Computed values

r2SCAN gives NiGaAlO4 (110) (P4122) a surface energy per unit area of 1.68 J/m².
RPBE predicts that NiPdGe (001) (P4/nmm) has a RPBE adsorption energy of O of 1.67 eV, a CO adsorption energy (RPBE) of -0.66 eV and a DFT-RPBE adsorption energy of atomic oxygen minus that of CO of 2.34 eV.